Calculated properties

When C on O's site next to Si on Hf's site in HfO2 (Pca21) (charge +1, spin 1/2, on the O site with 4 Hf at a mean 2.18 Å, about C1 symmetry, nucleus: Hf with 7 O at 2.01 to 2.36 Å, 3.23 Å from the atom with the most spin) is calculated with r2SCAN on HSE06 geometries (remark: the electron may be partly the host's own; the isotropic part lacks core polarization), the A_iso(¹⁷⁷Hf) is 13.8 MHz and the ¹⁷⁷Hf anisotropic hyperfine parameter b (A∥ = a + 2b) is 1.70 MHz.